Computed values

GaN (gallium mononitride), Be–Fe complex (Beᵢ–Fe_Ga), charge +1, spin 2, about Cs symmetry, nucleus: Ga with 4 N at 1.92 to 1.96 Å, 3.15 Å from the atom with the most spin, mean of 2 alike / DD-PBE0 on HSE06 geometries (remark: the isotropic part lacks core polarization) / isotropic ⁶⁹Ga hyperfine coupling a: 12.0 MHz / axial ⁶⁹Ga hyperfine coupling b (A∥ = a + 2b): 1.21 MHz
rearranged form of amorphous HfO2 with F, then modified (added HF: 5.0 per nm²), recoil ejection of H from the surface, kick along the outward normal to the H atom, which has 1 H-F bond to the surface and lies 2.36 Å below the highest atom, 1.19 nm² cell at 0 K, one trajectory after a recoil of 6.498 eV / r²SCAN molecular dynamics (remark: a learned potential made the glass) / gain in potential energy (at 1.56 fs): 0.85 eV / gain in potential energy (at 3.36 fs): 3.12 eV / gain in potential energy (at 5.95 fs): 5.26 eV / gain in potential energy (at 10.57 fs): 6.03 eV / gain in potential energy (at 17.32 fs): 6.07 eV / gain in potential energy (at 26.3 fs): 5.82 eV
AlAs (aluminium arsenide) (space group F4̄3m), copper on the aluminum sublattice at the As-core 30° Shockley partial dislocation, Burgers vector 1/6⟨112⟩, line along ⟨110⟩, glide plane (111), core structure: glide set, with its core atoms paired along the line, one defect per 16.1 Å of line / HSE06 on r²SCAN geometries (remark: the same calculation in r2SCAN missed its lab check in Si; includes the potential of a charged line, which depends on the cell) / binding energy to the dislocation (positive if they attract, Fermi level 0.68 eV above the valence band): 0.94 eV / binding energy to the dislocation (positive if they attract, Fermi level 1.34 eV above the valence band): 0.77 eV
hydroxylated (0001) slab of wurtzite ZnO (bridging OH: 5.6 nm⁻²), C atom (bonded to H and 2 C; one of 4 alike) of intact adsorbed HfCp(NMe2)3, coverage 0.92 per nm² / HSE06 ΔSCF on r²SCAN+rVV10 geometries (remark: not checked against measurements; the slab has an unscreened polarization field; partly dissociated, with a bond stretched by over 18%; a bond of the surface opens) / core-level C 1s binding-energy shift (relative to C bonded to H, 2 C and Hf in gaseous HfCp(NMe2)3): -3.81 eV
bare β-Si3N4(0001), C atom (bonded to O and Mo; C-O 1.13 Å, C-Mo 2.14 Å) of intact adsorbed Mo(CO)6, coverage 0.67 per nm² / r²SCAN ΔSCF on r²SCAN+rVV10 geometries (remark: its lab check passed, but had no case like this; the surface is metastable, as it has a lower form; at best metastable, as a reacted form is lower; less sure, as electrons probably drifted into a level that the hole pulls down) / core-level C 1s binding energy (from the vacuum level of the adsorbate-free surface, calibrated to one measured line): 293.19 eV
Ge on Ga's site near the interface of amorphous Al2O3 on amorphous InGa3Zn2O8, 0.6 Å into the amorphous InGa3Zn2O8 from interface 1, at a site bonded to 4 O / HSE06 (remark: one site in one model; one charge is only metastable; the glass itself may hold the carrier; this method missed its lab check) / transition level above valence band of amorphous Al2O3 (0/-1): 2.61 eV / transition level below conduction band of amorphous Al2O3 (0/-1): 2.83 eV
monolayer BN on a polar monolayer of α-In2Se3-type Al2Se3, √7×√7 on √3×√3 cells, rotated by 11°, the polar layer strained to fit, the polar layer's dipole away from BN, which lies on its sixfold side / rev-vdW-DF2 (remark: not checked against measurements; sensitive to the choice of valence shells) / interlayer binding energy: 15.35 meV/Å² / interlayer spacing between the facing atomic planes: 3.460 Å
N₂H₄(ad) → NH₂NH(ad) + H(ad) on Cp/Rh(111) (Cp precoverage 1.9 × 10¹⁴ cm⁻²), 1.57 nm² cell / r²SCAN+rVV10//rev-vdW-DF2 (remark: the same calculation in rev-vdW-DF2 missed its lab check on clean surfaces' barriers; the slab's lower magnetic state isn't used) / activation barrier from the adsorbed reactant: 0.81 eV / reverse activation barrier from the separately adsorbed products: 1.34 eV
Sb₂Te₃ (antimony tritelluride), Sb knock-on, tetradymite structure, bonded to 6 Te, 140-atom cell at 0 K, at r2SCAN+rVV10's lattice, kicked about 3° off the line of one of its bonds, towards that neighbour, 3° from pointing at a bonded neighbour, 54° from the c axis, on a line that passes 0.1 Å from the Te atom 3.0 Å ahead / r²SCAN molecular dynamics / greatest kinetic energy of any other atom (after a recoil of 6.91 eV): 5.4 eV / greatest kinetic energy of any other atom (after a recoil of 8.29 eV): 6.6 eV / greatest kinetic energy of any other atom (after a recoil of 9.95 eV): 8.1 eV / greatest kinetic energy of any other atom (after a recoil of 11.9 eV): 9.9 eV / greatest kinetic energy of any other atom (after a recoil of 13.1 eV): 10.9 eV / greatest kinetic energy of any other atom (after a recoil of 14.3 eV): 12.1 eV
a-InGaZnO (In:Ga:Zn = 1:1:4), Zn atom (bonded to 4 O; 3.60 Å from the defect) at an O vacancy with one H 2.9 Å away (charge -1; as H on metal; the missing O was bonded to 4 Zn; the metals nearest to the vacant site are Zn at 1.1 Å, Zn at 1.6 Å, Zn at 2.2 Å, Zn at 3.2 Å and Zn at 3.3 Å) / LAK on r²SCAN geometries (remark: such values missed their lab check; a learned potential made the glass; metals trap two of the electrons, and in HSE06 such forms are almost never as stable as charge +1; includes a lasting rearrangement of the glass; the sign means little, as η is near 1) / quadrupole coupling C_Q of ⁶⁷Zn: 28.3 MHz
BaF₂(111), reaction Ba* + 2 F* + Ga(NMe2)3(g) → Ba vacancy + BaF(NMe2)(g) + GaF(NMe2)2(g) at a top Ba atom (originally bonded to 7 F), 1.48 nm² cell / r²SCAN+rVV10 (remark: this method missed its lab check on which materials etch) / overall reaction energy per atom removed: 6.95 eV
one H2 molecule on free-standing monolayer 1H-MoSe2 with O in place of one Se of the upper face / r²SCAN+rVV10 (remark: r2SCAN+rVV10 missed its lab check on the few such cases measured) / adsorption energy (in its physisorption well on the upper side, negative if bound): -0.087 eV
a-InGaZnO (In:Ga:Zn = 10:1:1), Ga atom (bonded to 4 O; 2.94 Å from the defect) at interstitial H (charge -1; as a hydroxyl; nearest metals In at 2.4 Å, In at 2.7 Å, In at 2.8 Å, Ga at 2.9 Å and In at 3.4 Å) / HSE06 on r²SCAN geometries (remark: such values missed their lab check; a learned potential made the glass; the structure isn't a minimum in HSE06; it may ionize in a larger cell; metals trap two of the electrons, and in HSE06 such forms are almost never as stable as charge +1; includes a lasting rearrangement of the glass) / quadrupole coupling C_Q of ⁷¹Ga: -17.1 MHz
Ag (metallic silver) (space group Fm3̄m), Ru at a substitutional site / r2SCAN / Bader charge of Ru: 0.06 e / magnetic moment of Ru: 1.64 μB / relaxation volume: -2.9 Å³ / shortest Ru-Ag distance: 2.88 Å
Y(OH)₂(H₂O)–OY(OH)₂(H₂O) + H₃O⁺(aq) (Y–O acid hydrolysis, Y₂O₃ cluster model), 3 further explicit waters, etchant at 1 mol/L, hydrolysis / PBE0-D3(BJ)/SMD//B3LYP-D4 (remark: this method missed its lab check; the metal has fewer neighbors than in many solids, so may react far more easily than its film; the metal may hold too few waters; ωB97M-V's barriers on metals are below measured ones; forms with a further bridge, which can be much lower, were left out) / Gibbs energy barrier at 25 °C (largest rise from the reactants or any minimum reached first): 31.1 kJ/mol / log10 of the Eyring rate per bond in s⁻¹ (25 °C, 1 mol/L of etchant): 7.3
hydroxylated monoclinic ZrO2(001), with 7.5 bridging OH per nm², etch step *Zr + *OH + HI(g) → *Zr-I + H2O(g) (HI turning OH into H2O), 1.07 nm² cell / transition-state theory on RPBE//r²SCAN+rVV10 (remark: not checked against measurements; a barrierless path may exist) / log10 of the rate of crossing the barrier in s⁻¹ (from the gas at 1 Torr, per free site, 600 °C): 1.1
Al(Me-amd)Cl2 adsorbed on Al/Cu-terminated η2-CuAl(001) (axes b < c < a), Me-amd: N,N'-dimethylacetamidinate / r²SCAN+rVV10//rev-vdW-DF2 (remark: the same calculation in rev-vdW-DF2 missed its lab check on binding energies) / harmonic free energy of adsorption at 10 Pa (200 °C): -0.59 eV / harmonic free energy of adsorption at 10 Pa (300 °C): -0.27 eV / harmonic free energy of adsorption at 10 Pa (400 °C): 0.05 eV
reactant complex (RC) of the protolysis Ti(CH₃)Cl₃(g) + CH₃OH(g) → Ti(CH₃O)(CH₃)Cl₂(g) + HCl(g), singlet / ωB97X-D3(BJ) / H-Cl distance (bond that the reaction forms): 2.47 Å / H-Cl Mayer bond order (bond that the reaction forms): 0.04
OH-terminated α-cristobalite SiO₂(101), 4.9 single SiOH/nm², reaction O-Mn(iPr-amd)* + H2O → O-Mn(OH)* + HiPr-amd (co-reactant's ligand exchange; following O-H* + Mn(iPr-amd)2 → O-Mn(iPr-amd)* + HiPr-amd; the grafted Mn is bonded to one O and one OH of the surface; iPr-amd = N,N'-diisopropylacetamidinato), 1.63 nm² cell / r²SCAN+rVV10 / zero-point correction to the adsorption energy before reaction: 0.12 eV / zero-point correction to the reaction energy (from the separated reactants to the separated products): 0.11 eV
indium gallium oxide (amorphous, 1 In per 2 Ga), In atom (neighbours O at 2.11, 2.19, 2.19, 2.24, 2.24, 2.38 and 2.51 Å; nearest metal Ga at 3.19 Å; 3.24 Å from the defect) at interstitial H (charge +1; as a hydroxyl; nearest metals Ga at 2.3 Å, Ga at 2.4 Å, In at 2.5 Å, Ga at 3.0 Å and In at 3.0 Å) / r2SCAN (remark: not checked against measurements; a learned potential made the glass; without the cell's charged background, about 0.2 eV higher per unit of positive charge; with the core hole its sign may differ) / initial-state In 1s binding-energy shift (relative to its element's mean in the defect-free film): 0.45 eV / initial-state In 1s binding-energy shift (relative to the same atom without the defect): 0.47 eV
Al₂O₃(0001) (α phase, hydroxylated, terminal OH: 5.1 nm⁻², bridging OH: 5.1 nm⁻²), surface O atom (bonded to 3 Al; accepting an H bond from O; 2.4 Å below the adsorbate-free surface's top heavy atom) beside intact adsorbed acetylacetone (enol), coverage 0.73 per nm² / PBEsol ΔSCF on r²SCAN+rVV10 geometries (remark: a bond of the surface opens) / core-level O 1s binding energy (from the vacuum level of the adsorbate-free surface, calibrated to one measured line): 536.37 eV / core-level O 1s binding-energy shift (relative to the substrate's own line): -0.14 eV
In2O3 (Ia-3) with Tl on 1.56% of the In sites (4.8×10²⁰ cm⁻³), periodic array of neutral dopants, site beside 6 O, at the undoped r2SCAN lattice, site symmetry 2, no spin-orbit coupling / r2SCAN (remark: not checked against measurements; another form is close in energy, and other methods may prefer it) / shift of the valence band edge on doping (aligned at the host's cores): 0.004 eV / spectral weight kept by the valence band edge: 99 % / share of the valence band edge on Tl: 1.0 % / shift of the conduction band edge on doping (aligned at the host's cores): -0.036 eV / spectral weight kept by the conduction band edge: 99 % / share of the conduction band edge on Tl: 2.0 %
an extra S atom in amorphous TiSi, in one cell, at the highest saddle of the easiest endless path, with nearby atoms Si 2.20, Ti 2.25, Ti 2.32, Ti 2.33 Å away / r2SCAN (remark: a learned potential made the glass) / Bader charge of S: -1.41 e / rough partial volume of S: 23.8 Å³ / largest displacement of a host atom (one of Si): 0.82 Å
a shorted capacitor of wurtzite Al0.67Sc0.33N (0001) on W(110) and under Al(111), 8 cation planes thick, ordered alloy with zigzag chains of the rarer cation, bcc W and fcc Al strained to fit the film, abrupt single-domain model / LDA on r²SCAN+rVV10 geometries (remark: not checked against measurements; an electrode reconstructed) / difference between the polarities in the two interfaces' mean electron barrier (polarized up minus down): -0.23 eV / energy difference between the polarities (polarized up minus down): 0.22 J/m²
gaseous 1-C6H12, name: 1-hexene / binary-encounter-Bethe (BEB) theory on G0W0 levels//ωB97X-D3(BJ) (remark: this method missed its lab check) / peak total electron-impact ionization cross section: 17.0 Å²
gallium zinc oxide (amorphous, 1 Ga per 2 Zn), O atom (neighbours Ga at 1.87 Å (which has 4 O), Zn at 1.97 Å (4 O), Zn at 2.03 Å (4 O), Zn at 2.43 Å (5 O); 2.29 Å from the defect) at an O vacancy (charge +2; the missing O was bonded to 1 Ga and 2 Zn; nearest metals Zn at 2.0 Å, Ga at 2.0 Å, Zn at 2.2 Å, Ga at 3.2 Å and Zn at 3.2 Å) / HSE06 on r²SCAN geometries (remark: such values missed their lab check; a learned potential made the glass; includes a lasting rearrangement of the glass) / quadrupole coupling C_Q of ¹⁷O: 4.41 MHz / field-gradient asymmetry η: 0.75
C (carbon) (space group Fd3̄m), Al–Al complex (Al_C–Al_C), charge +1, spin 1/2, about Cs symmetry, nucleus: C with 3 C at 1.50 to 1.51 Å and 1 Al at 1.94 Å, with the most spin / DD-PBE0 on HSE06 geometries / isotropic ¹³C hyperfine coupling a: 60.9 MHz / axial ¹³C hyperfine coupling b (A∥ = a + 2b): 38.4 MHz / net spin on the atom (in its Voronoi cell): 0.321 electrons
nitrogen on the oxygen site with added hydrogen near the interface of a-SiO₂ on a-InGaZnO₄, 6.3 Å into the amorphous InGaZnO4 from interface 2 / HISS (remark: one site in one model; not checked against measurements) / binding energy (positive if bound) relative to a free H atom (charge 0 before and after): 4.32 eV / binding energy (positive if bound) relative to a free H atom (Fermi level at the CBM of amorphous InGaZnO4): 3.50 eV
aqueous oxidation of the Si-Si bond of SiH(NH2)2-SiH3 (a cluster model of silicon-rich nitride) by H2O2, 3 further explicit waters, etchant at 1 mol/L, multistep oxidation / DLPNO-CCSD(T)/CBS//B3LYP-D4 plus ωB97M-V/SMD solvation (remark: this method missed its lab check; rough, as its top isn't a saddle) / Gibbs energy barrier at 25 °C (largest rise from the reactants or any minimum reached first): 67.3 kJ/mol / log10 of the Eyring rate per bond in s⁻¹ (25 °C, 1 mol/L of etchant): 1.0
H2O adsorbed on Si-terminated NbSi2(10-12) precovered with 13.7 O per nm², 1.53 nm² cell / r²SCAN+rVV10//rev-vdW-DF2 (remark: the same calculation in rev-vdW-DF2 missed its lab check on clean surfaces; the surface itself rearranges; the layer rearranges into a lower form than its reference; the layer has a lower arrangement that the search missed; may include a further rebuilding of the surface) / adsorption energy (negative if bound): -1.20 eV / change in adsorption energy from the clean surface (positive if weaker): -0.65 eV
bare MgO(100) surface, ordered monolayer of C6H6O (R-OH → RO* + H*, R = phenyl, H* on a surface anion), 3.25 molecules per nm², 2 per cell / rev-vdW-DF2 (remark: this kind of calculation missed its lab check; such tilts were far too large; protons moved, so the layer isn't quite the equation's product) / mean tilt of the tails from the surface normal: 57 degrees
indium gallium oxide (amorphous, 3 In per 1 Ga), In atom (bonded to 6 O at 2.14 to 2.40 Å), defect-free, quenched sample 5 / r²SCAN with semicore states (remark: such values missed their lab check, which had only other elements; a learned potential made the glass) / quadrupole coupling C_Q of ¹¹⁵In: 85 MHz